DFT results

crystal & space group & case & theory & remark & result \\
\hline
InTi4GeC2 & P-6m2 & (11-20) facet, film thickness 4.6 Å & HSE & doubtful: it includes the strain energy of another functional's geometry & surface energy 2.39 J/m² \\
Ag5Ba3 & Cmcm & - & r²SCAN & - & theoretical band gap 0.00 eV \\